r2SCAN+U+rVV10 shifted to the HSE06 gap gives LiTiBr4 (P2/m) an onset of direct absorption at 1 per μm of 2.95 eV, a theoretical onset above band gap of 0.15 eV, an onset of direct absorption at 10 per μm of 3.80 eV, a direct absorption at 589 nm of 0.00 per μm and an efficiency of an ideal solar cell 0.5 μm thick by direct absorption of 2.6 %. r2SCAN shifted to the HSE06 gap gives Dy4O4(BO3)Cl (P21/c) (remark: 4f levels left out) an onset of direct absorption at 1 per μm of 6.58 eV, a theoretical onset above band gap of 0.18 eV, an onset of direct absorption at 10 per μm of 7.15 eV, a direct absorption at 589 nm of 0.00 per μm and an efficiency of an ideal solar cell 0.5 μm thick by direct absorption of 0.0 %. r2SCAN+rVV10 shifted to the HSE06 gap gives C11H11CuN3O8 (P-1) an onset of direct absorption at 1 per μm of 3.23 eV, a theoretical onset above band gap of 0.24 eV, an onset of direct absorption at 10 per μm of 4.05 eV, a direct absorption at 589 nm of 0.00 per μm and an efficiency of an ideal solar cell 0.5 μm thick by direct absorption of 1.9 %. r2SCAN shifted to the HSE06 gap predicts that Ba2ReO5(OH) (Cm) has an onset of direct absorption at 1 per μm of 4.20 eV, a theoretical onset above band gap of 0.29 eV, an onset of direct absorption at 10 per μm of 4.50 eV, a direct absorption at 589 nm of 0.00 per μm and an efficiency of an ideal solar cell 0.5 μm thick by direct absorption of 0.0 %.